{"formula": "Lu2Pd6BH", "sg": "Fm-3m, No. 225", "xc": "DFT-r2SCAN", "net spin moment [Bohr magnetons per atom]": 0.00}
{"formula": "BaNiO3-type BaZrSe3", "xc": "r2SCAN+rVV10", "net spin moment [Bohr magnetons per atom]": 0.00}